Computed values

* Ca2MgIn6 (P-3m1): r2SCAN formation energy -0.37 eV per atom
* MnNb2Ta5 (Pbam, #55): r2SCAN electrons per atom (filled shells, Ta 5d) 4.0, band centre from the Fermi level (filled shells, Ta 5d) -1.82 eV, electrons per atom (filled shells, Nb 4d) 4.3, band centre from the Fermi level (filled shells, Nb 4d) -1.87 eV, electrons per atom (filled shells, Mn 3d) 5.6, band centre from the Fermi level (filled shells, Mn 3d) -2.39 eV
* Pa3TeI7 (P3m1, #156): r2SCAN+rVV10 electrons per atom (filled shells, Pa 6d) 2.6, electrons per atom (filled shells, Pa 5f) 1.8, band centre from the valence band top (filled shells, Pa 5f) -0.80 eV, electrons per atom (filled shells, Te 5s) 1.7, band centre from the valence band top (filled shells, Te 5s) -10.75 eV, electrons per atom (filled shells, Te 5p) 4.2
* V6HfP4 (P-6m2, #187): r2SCAN plasma frequency 2.09 eV, rms Fermi velocity 2.10 ×10⁵ m/s, resistivity times mean free path 26.7 ×10⁻¹⁶ Ω m², lowest plasma frequency 1.83 eV, highest plasma frequency 2.53 eV, resistivity times mean free path along best axis 19.8 ×10⁻¹⁶ Ω m²
* AuPd6La2 (P-3m1, #164): r2SCAN colour CIELAB (L*) 77, colour CIELAB (a*) 1, colour CIELAB (b*) 3, colour CIELAB (C*) 3
* AuNiTa (C2/m, #12): r2SCAN mean Bader charge (Ta) 1.29 e, mean Bader charge (Ni) -0.50 e, mean Bader charge (Au) -0.79 e
* HfRhTe4 (P2/m, #10): r2SCAN+rVV10 states at the Fermi level per eV per atom of its element (Rh 4d) 0.41, states at the Fermi level per eV per atom of its element (Hf 5d) 0.20, states at the Fermi level per eV per atom of its element (Te 5s) 0.006, states at the Fermi level per eV per atom of its element (Te 5p) 0.44
* Au3MnLa2Ge4 (P-4m2, #115): r2SCAN mean Bader charge (La) 1.63 e, mean Bader charge (Mn) 0.60 e, mean Bader charge (Au) -1.02 e, mean Bader charge (Ge) -0.20 e